Calculated properties

Task: estimate the RPBE result for an ordered alloy with B substituting for 1 of 6 Al atoms in AlN in #186 (wurtzite-type, uncharged Al₅BN₆ cell in space group P31m, under pure shear stress along [1̄21̄0] on (101̄0), remaining stresses relaxed) (remark: not checked against measurements; earlier instabilities weren't tested; the crystal gives way abruptly).
Answer: ideal shear strength τ_max (first peak of true stress vs. strain) 18.9 GPa and γ_eng at τ_peak 21 %

Q: What does HSE06 on r2SCAN geometries give for an ordered alloy with Zn substituting for 1 of 16 Si atoms in Si in #227 (Si₁₅Zn (F4̄3m), uncharged cell, pure shear stress on (111) along [112̄], other stresses zero) (remark: not checked against measurements; earlier instabilities weren't tested)?
A: The theoretical strength in shear τth (estimated at the strain of the r²SCAN stress peak) is 8.16 GPa.

Q: What does DFT (PBEsol) give for Al2O3 in R-3c (corundum-type structure, in shear on (11-20) along [1-100], other stresses relaxed) (remark: the same calculation in r2SCAN missed its lab check; in r2SCAN an instability sets in before the peak)?
A: The ideal shear strength τ_max (first peak of true stress vs. strain) is 19.4 GPa.

Task: estimate the RPBE result for InP in #216 (pure shear stress on the (111) plane in the [11̄0] direction) (remark: the same calculation in r2SCAN missed its lab check).
Answer: ideal shear strength τ_max (first peak of true stress vs. strain) 4.99 GPa

Task: estimate the RPBE result for TaN in #187 (structure type WC, shear plane (112̄2), shear direction [112̄3̄], other σij = 0) (remark: the same calculation in r2SCAN missed its lab check).
Answer: ideal shear strength τ_max (first peak of true stress vs. strain) 45.7 GPa

Q: What does HSE06 on r2SCAN geometries give for GaN in #186 (B4 structure, fully relaxed (pure) shear in the (101̄1)[1̄21̄0] system) (remark: the same calculation in r2SCAN missed its lab check)?
A: The theoretical strength in shear τth (estimated at the strain of the r²SCAN stress peak) is 24.4 GPa.

Task: estimate the RPBE result for Ir in #225 (pure shear stress on the (001) plane in the [100] direction) (remark: the same calculation in r2SCAN missed its lab check; in r2SCAN an instability sets in before the peak).
Answer: ideal shear strength τ_max (first peak of true stress vs. strain) 24.0 GPa

Task: estimate the DFT (PBEsol) result for GaAs in #216 ([112̄] shear on (111) at fixed hydrostatic p = 4 GPa, other σij relaxed, σ and ε taken with respect to the unsheared state at p) (remark: not checked against measurements).
Answer: ideal shear strength τ_max (first peak of true stress vs. strain) 4.57 GPa and γ_eng at τ_peak 24.5 %

Task: estimate the RPBE result for Ge in #227 ([112̄] shear on (111) at fixed hydrostatic p = 8 GPa, other σij relaxed, σ and ε taken with respect to the unsheared state at p) (remark: not checked against measurements).
Answer: ideal shear strength τ_max (first peak of true stress vs. strain) 4.47 GPa and γ_eng at τ_peak 21 %

Q: What does RPBE give for SiC in #186 (4H, relaxed (pure) shear in the (112̄2)[112̄3̄] system) (remark: the same calculation in r2SCAN missed its lab check)?
A: The ideal shear strength τ_max (first peak of true stress vs. strain) is 51.2 GPa.

Q: What does RPBE give for Ru in #194 ([11̄00] shear on (0001) at fixed hydrostatic p = 8 GPa, other σij relaxed, σ and ε taken with respect to the unsheared state at p) (remark: not checked against measurements)?
A: The ideal shear strength τ_max (first peak of true stress vs. strain) is 17.3 GPa and the γ_eng at τ_peak is 12.2 %.

Q: What does r2SCAN meta-GGA give for ZrO2 in P42/nmc (tetragonal structure, in shear on (010) along [001], other stresses relaxed) (remark: this method missed its lab check)?
A: The ideal shear strength τ_max (first peak of true stress vs. strain) is 0.83 GPa and the theoretical strength as a fraction of the shear modulus (τth/μ) is 0.030.

Task: estimate the DFT (PBEsol) result for Fe in #229 (pure shear stress on the (112) plane in the [1̄1̄1] direction) (remark: this method missed its lab check; functionals differ widely for this metal).
Answer: ideal shear strength τ_max (first peak of true stress vs. strain) 8.84 GPa and theoretical strength as a fraction of the shear modulus (τth/μ) 0.098

Task: estimate the HSE06 on r2SCAN geometries result for C in #227 (pure shear stress on the (111) plane in the [112̄] direction) (remark: the same calculation in r2SCAN missed its lab check).
Answer: theoretical strength in shear τth (estimated at the strain of the r²SCAN stress peak) 104.2 GPa

Task: estimate the HSE06 on r2SCAN geometries result for La₂O₃ in #164 (A-type structure, in shear on (10-11) along [-12-10], other stresses relaxed) (remark: the same calculation in r2SCAN missed its lab check; the indices depend on the axes' setting, which may be turned 180° about c from the usual one).
Answer: theoretical strength in shear τth (estimated at the strain of the r²SCAN stress peak) 4.44 GPa

Task: estimate the DFT (PBEsol) result for AlRu in #221 ([001] shear on (110) at fixed hydrostatic p = 8 GPa, other σij relaxed, σ and ε taken with respect to the unsheared state at p) (remark: not checked against measurements; in r2SCAN an instability sets in before the peak).
Answer: ideal shear strength τ_max (first peak of true stress vs. strain) 21.1 GPa and γ_eng at τ_peak 24.5 %

Q: What does RPBE give for Mo in #229 (pure shear stress on the (110) plane in the [11̄0] direction) (remark: the same calculation in r2SCAN missed its lab check)?
A: The ideal shear strength τ_max (first peak of true stress vs. strain) is 17.0 GPa.

Task: estimate the DFT (PBEsol) result for W in #229 ([1̄1̄1] shear on (112) at fixed hydrostatic p = 4 GPa, other σij relaxed, σ and ε taken with respect to the unsheared state at p) (remark: not checked against measurements).
Answer: ideal shear strength τ_max (first peak of true stress vs. strain) 18.9 GPa and γ_eng at τ_peak 17.5 %

Task: estimate the DFT (PBEsol) result for NiSi in #62 (MnP-type cell with c > a > b, [010] shear loading on (100), otherwise stress-free) (remark: the same calculation in r2SCAN missed its lab check; not well converged with the k-mesh, so an early peak may not be real).
Answer: ideal shear strength τ_max (first peak of true stress vs. strain) 13.2 GPa

Task: estimate the r2SCAN meta-GGA result for TiN in Fm-3m (under a constant hydrostatic tension of 2 GPa, in shear on (110) along [1-10], other stresses relaxed, stress and strain counted from the hydrostatic state) (remark: not checked against measurements; in r2SCAN an instability sets in before the peak).
Answer: ideal shear strength τ_max (first peak of true stress vs. strain) 29.2 GPa and γ_eng at τ_peak 21 %

Task: estimate the DFT (PBEsol) result for Al in #225 (pure shear stress on the (111) plane in the [1̄1̄2] direction) (remark: the same calculation in r2SCAN missed its lab check; in r2SCAN an instability sets in before the peak).
Answer: ideal shear strength τ_max (first peak of true stress vs. strain) 5.30 GPa

Task: estimate the HSE06 on r2SCAN geometries result for NbLiO₃ in #161 (structure type LiNbO₃, shear plane (112̄0), shear direction [11̄00], other σij = 0) (remark: the same calculation in r2SCAN missed its lab check).
Answer: theoretical strength in shear τth (estimated at the strain of the r²SCAN stress peak) 8.22 GPa

Task: estimate the HSE06 on r2SCAN geometries result for TiBaO₃ in #99 (tetragonal perovskite structure, in shear on (010) along [001], other stresses relaxed) (remark: the same calculation in r2SCAN missed its lab check; in r2SCAN the structure is unstable, or nearly so, even before it's strained; earlier instabilities weren't tested).
Answer: theoretical strength in shear τth (estimated at the strain of the r²SCAN stress peak) 8.45 GPa

Q: What does r2SCAN meta-GGA give for SiO₂ in #152 (trigonal α-quartz lattice, (011̄1)[21̄1̄0] shear loading, other strains unconstrained) (remark: this method missed its lab check; the indices depend on the axes' setting, which may be turned 180° about c from the usual one)?
A: The ideal shear strength τ_max (first peak of true stress vs. strain) is 14.1 GPa and the theoretical strength as a fraction of the shear modulus (τth/μ) is 0.509.